First-principles data

Calculations on a Te atom occupying a Se lattice site (site 7 of 7) in Sn3PtSSe7 (P1) (1 in 14) with rev-vdW-DF2 yield a lattice parameter a of 3.834 angstrom, a lattice parameter b of 6.637 angstrom, a unit cell dimension c of 12.33 angstrom, an average distance from the dopant site to its 3 nearest neighbors of 2.895 angstrom and a ΔV/V (per-atom volumes) of 1.720 %. With DFT-PBEsol, we obtain for the neutral O vacancy (site 1 of 2) in Sr3MoO6 (R-3) (40-atom cell) a computed widest band gap in the vicinity of the Fermi level of 2.533 eV and a computed highest occupied to lowest unoccupied eigenvalue gap of 0.000 eV.